Calculated properties

| crystal | symmetry | method | remark | formation energy from the elements [eV/atom] |
|---|---|---|---|---|
| Pd₂Au₂Ag₃ | C2/m, No. 12 | optB86b-vdW | doubtful: it includes the strain energy of another functional's geometry | -0.1 |
| W₂AlInO₈ | P-3m1, No. 164 | SOGGA11 | - | -1.6 |
| TaAlCo₄ | F-43m, No. 216 | PET-OMat-S (machine-learned potential) | - | -0.3 |
| Co₁₁Pb₅ | Pm-3m, No. 221 | DFT-HSE06 | doubtful: it includes the strain energy of another functional's geometry | 0.4 |
| RhAg₃Zn₄ | P4/mmm, No. 123 | PET-MAD-S 1.6 (machine-learned potential) | - | -0.2 |
| Mo₃Ru₂Ni | P-6m2, No. 187 | DFT-HSE06 | doubtful: it includes the strain energy of another functional's geometry | 0.2 |
| Co₆SiGe₃ | Cm, No. 8 | MACE-MPA-0 (machine-learned potential) | - | -0.1 |
| Ca2SnSe4 | Pbam | DFT (LDA) | doubtful: it includes the strain energy of another functional's geometry | -1.3 |
| Sr₂OTe | Cmcm, No. 63 | SevenNet-l3i5 (machine-learned potential) | - | -2.2 |
| MoWOsTe4 | P-1 | DFT-r2SCAN | - | -0.2 |
| Ba2SbSnP | P21/m | DFT-HSE06 | - | -0.9 |
| HNiOCl | P63mc | DFT-HSE06 | - | -1.3 |
| Ga2AlB2P5 | Cm | DFT-PBEsol | - | -0.3 |
| TiRh₅Ga₄ | P4/mmm, No. 123 | MACE-MPA-0 (machine-learned potential) | doubtful: it relaxed to a cell whose proportions differ from the given one's by over 8% | -0.7 |
| NiCu₂ | P-3m1, No. 164 | MS-B86bl | - | 0.0 |
| Ag₂CuSn | Pm, No. 6 | r²SCAN+D3(BJ) | doubtful: it includes the strain energy of another functional's geometry | 0.1 |
| AgHgSI | Pmma, No. 51 | DFT-r2SCAN | - | -0.3 |
| K₄Ag₃AuC₈ | Fmmm, No. 69 | rMS-RPBEl | doubtful: it includes the strain energy of another functional's geometry | 0.3 |
| Ni₈BC₃ | P422, No. 89 | DFT-PBEsol | - | 0.2 |
| MgY₄Te₅ | I4/m, No. 87 | mBEEF | doubtful: it includes the strain energy of another functional's geometry | -1.3 |
| Rb6Te5Se | P31m | DFT-HSE06 | - | -1.0 |
| GaAl₂N₂P | P3m1, No. 156 | DFT (LDA) | doubtful: it includes the strain energy of another functional's geometry | -0.8 |
| Ca₂LaAg₂Ge₂ | R-3m, No. 166 | DFT-r2SCAN | - | -0.5 |
| ScZrCoGe₂ | C2/m, No. 12 | DFT-PBEsol | - | -0.8 |